When the carbon-nitrogen pair (C_Si–N_O) in quartz (silicon dioxide) (space group P3221, no. 154) (charge -1, atom: C with 1 N at 1.32 Å and 3 O at 1.45 to 1.49 Å, part of the defect) is calculated with HSE06 ΔSCF on r2SCAN geometries (remark: such values missed their lab check), the core-level C 1s binding-energy shift (relative to C on Si's site at charge 0) is -3.03 eV.